- Heusler Ru₂MnGa: r2SCAN meta-GGA mean linear thermal expansion (100 K) 5.2 ppm/K, mean linear thermal expansion (200 K) 8.2 ppm/K, mean linear thermal expansion (300 K) 9.1 ppm/K, mean linear thermal expansion (400 K) 9.5 ppm/K, mean linear thermal expansion (500 K) 9.7 ppm/K, mean linear thermal expansion (700 K) 10.0 ppm/K